A Mn-on-Ga substitution in alpha-Ga2O3 (each chemical potential set to the energy per atom of the pure element) was studied in r²SCAN with HSE06 band edges (remark: not checked against measurements), where its formation energy (EF = Eg/2) equals -0.49 eV and its defect charge state q (EF at midgap) equals 1 e.

Within rev-vdW-DF2 with HSE06 band edges, Mo on In's site in bixbyite In2O3 in Ia-3 (on the 24d site with 6 O neighbours at a mean 2.19 Å, with the pure elements as reservoirs) (remark: a lower state may be missing; not checked against measurements) is found to have a formation energy (EF = Eg/2) of -3.30 eV and a defect charge state q (EF at midgap) of 3 e.